monoclinic Sn6GeSi5 (Pm, no. 6), neutral F(i), 24-atom cell; r²SCAN; largest shift of a host atom 0.211 Å
rhombohedral Bi2AsTe (R-3m, no. 166), neutral He(i), 32-atom cell; r²SCAN; largest shift of a host atom 0.120 Å
orthorhombic ordered Mg0.5Zn0.5O (Pmc2_1, no. 26), neutral H(i), 32-atom cell; r²SCAN; largest shift of a host atom 0.808 Å
monoclinic LaHS2 (P2_1/m, no. 11), neutral Xe(i), 32-atom cell; r²SCAN; largest shift of a host atom 2.617 Å
orthorhombic CsKAgSb (Ama2, no. 40), neutral Cu(i), 32-atom cell; GGA-PBEsol; largest shift of a host atom 1.027 Å
orthorhombic BaZnOS (Pca2_1, no. 29), neutral S(i), 32-atom cell; r²SCAN; largest shift of a host atom 1.451 Å
orthorhombic ScCoH3 (Cmcm, no. 63), neutral H(i), 40-atom cell; GGA-PBEsol; largest shift of a host atom 0.126 Å
Y2Ni3AlSi4 (P-4m2), neutral Al interstitial, 30-atom cell; r²SCAN; largest shift of a host atom 1.979 Å
tetragonal Sr2Zn3Ga4Ge (P-4m2, no. 115), neutral O(i), 30-atom cell; r²SCAN; largest shift of a host atom 0.289 Å
tetragonal LaYAuZn (P4mm, no. 99), neutral Au(i), 32-atom cell; r²SCAN; largest shift of a host atom 1.363 Å
trigonal LaAl2C2 (P-3m1, no. 164), neutral C(i), 30-atom cell; r²SCAN; largest shift of a host atom 0.480 Å
In3Al3PAs5 (P1), neutral Al interstitial, 36-atom cell; r²SCAN; largest shift of a host atom 0.217 Å
Sc2MnPt9 (P4/mmm), neutral N interstitial, 24-atom cell; GGA-PBEsol; largest shift of a host atom 0.131 Å
orthorhombic Ru5CuAl6 (Immm, no. 71), neutral O(i), 24-atom cell; r²SCAN; largest shift of a host atom 0.173 Å
B5PAs3Sb (R3m), neutral Li interstitial, 40-atom cell; r²SCAN; largest shift of a host atom 0.066 Å
orthorhombic NaNbO3 (Pmc2_1, no. 26), neutral V(O) (site 2 of 4), 40-atom cell; r²SCAN; largest shift of a host atom 0.237 Å
tetragonal PdAu9Ag2 (P4/mmm, no. 123), neutral Pd(Ag), 24-atom cell; r²SCAN; largest shift of a host atom 0.026 Å
Sc5Se8 (C2/m), neutral Sc interstitial, 26-atom cell; r²SCAN (remark: doubtful: the result may have an error that comes from the set-up or the analysis); largest shift of a host atom 4.660 Å
tetragonal Ta2Pd (P4/nmm, no. 129), neutral B(i), 24-atom cell; r²SCAN; largest shift of a host atom 0.222 Å
trigonal Cu2InGaO4 (P-3m1, no. 164), neutral Cu(i), 32-atom cell; r²SCAN; largest shift of a host atom 0.354 Å
tetragonal Cu8Sb (I4/mmm, no. 139), neutral H(i), 27-atom cell; r²SCAN; largest shift of a host atom 0.058 Å
LiSrCrF6 (P312), neutral Cr interstitial, 27-atom cell; r²SCAN; largest shift of a host atom 0.354 Å
monoclinic CaPt4Au8 (C2/m, no. 12), neutral Au(i), 26-atom cell; r²SCAN (remark: doubtful: the result may have an error that comes from the set-up or the analysis); largest shift of a host atom 2.101 Å
ZrIn2Al (I4/mmm), neutral Al interstitial, 36-atom cell; r²SCAN; largest shift of a host atom 1.142 Å